Ta2Co (I4/mcm, no. 140)
functional: vdW-DF-C09
electronic DOS in a window of about ±0.2 eV centered on the Fermi energy: 0.853 states/eV per atom

Al6P2AsSb3 (P3m1, no. 156)
functional: PBEsol
θD from elastic constants: 341.1 K

YSbO4 (I41/amd)
functional: HSE06
theoretical Eg^dir: 4.411 eV

BaPdAlSi2 (I4mm, no. 107)
functional: SevenNet-l3i5 (machine-learned potential)
remark: without LO-TO splitting
maximum zone-center phonon frequency (no LO-TO splitting): 302 cm⁻¹